At the WC level, Sc2MnAgC (#123) (remark: not the ground state) shows a density of electronic states g(E) within roughly 0.4 eV on either side of the Fermi level of 0.769 states/eV per atom, a spin polarization around the Fermi energy of -24.88 % and a highest spin moment of any atom of 2.632 Bohr magnetons.